DFT results

(100) intermetallic Hf6MoAl surface (No. 139), 6.8 Å film / r2SCAN / density of electronic states g(E) within roughly 0.2 eV on either side of the Fermi level 0.933 states/eV per atom
(001) intermetallic V3CrMn surface (No. 63), 6.1 Å film / r2SCAN / density of electronic states g(E) within roughly 0.2 eV on either side of the Fermi level 1.085 states/eV per atom
(010) Sc4AsTe4 surface (No. 12), 8.0 Å film / r²SCAN+SOC / density of electronic states g(E) within roughly 0.2 eV on either side of the Fermi level 0.503 states/eV per atom
(10-10) TiPo surface (No. 194), 12.9 Å film / HSE06 / density of electronic states g(E) within roughly 0.2 eV on either side of the Fermi level 0.323 states/eV per atom
(110) intermetallic Fe3RhCo2 surface (No. 123), 8.1 Å film / HSE06 / density of electronic states g(E) within roughly 0.2 eV on either side of the Fermi level 0.179 states/eV per atom / degree of spin polarisation around EF 2.99 % / largest atomic spin magnetic moment 3.452 μ_B
(10-10) intermetallic Zr3Co2PdAl3 surface (No. 189), 6.0 Å film / LDA / density of electronic states g(E) within roughly 0.2 eV on either side of the Fermi level 1.061 states/eV per atom
(001) intermetallic RhAu8 surface (No. 139), 6.1 Å film / PBEsol / density of electronic states g(E) within roughly 0.2 eV on either side of the Fermi level 0.655 states/eV per atom
(110) intermetallic Sc2TiZn3 surface (No. 123), 6.9 Å film / GAM / density of electronic states g(E) within roughly 0.2 eV on either side of the Fermi level 1.249 states/eV per atom
Ir (iridium), (0001)-cut slab, about 13 Å thick, with Pd for the outermost Ir / PBEsol / density of electronic states g(E) within roughly 0.2 eV on either side of the Fermi level 1.332 states/eV per atom
LaPdNiGe2 (lanthanum palladium nickel germanide) (No. 129) / optB86b-vdW / density of electronic states g(E) within roughly 0.2 eV on either side of the Fermi level 0.614 states/eV per atom
Mg4ZnIn5 (P-1), (100) surface, 10.1 Å film / PBEsol+D3(BJ) / density of electronic states g(E) within roughly 0.2 eV on either side of the Fermi level 0.405 states/eV per atom
Pt5Pd4 (Immm), (001) surface, 17.5 Å film / r2SCAN / density of electronic states g(E) within roughly 0.2 eV on either side of the Fermi level 1.831 states/eV per atom